DFT results

Calculations on a loss peak (mostly the O-H stretch of weakly hydrogen-bonded OH bonded to Si; the higher in wavenumber of 2 such) in the infrared difference spectrum (after less before, reacting groups only, field normal to the surface, 20 cm-1 line width) of the step O-H* + SiMe2(NMe2)2 → O-SiMe2(NMe2)* + HNMe2 on hydroxylated (101) face of α-cristobalite SiO2 with 4.9 OH nm⁻² present as single silanols (cell area 1.6 nm²) with r²SCAN+rVV10 (remark: such values missed their lab check in r2SCAN+rVV10; the product may have lower forms) yield an ω_harm of 3773 cm⁻¹.